* regular Si atom (as a self-trapping site) near the interface of nitrided SiO2 on Si(001), at a depth of 2.8 Å in amorphous SiO₂ from interface 1, with 2 N and 2 O nearest neighbors: HSE (remark: one site in one model; shallow levels aren't counted) defect charge stable across the Si bandgap 0.00 e
* regular Si atom (as a self-trapping site) near the interface of La-doped HfO2/SiO2 on Si(001), site bound to 4 O in a-HfO₂, 0.6 Å away from interface 2, the first between SiO₂ and HfO₂: TASK (remark: one site in one model; shallow levels aren't counted) defect charge stable across the Si bandgap 0.00 e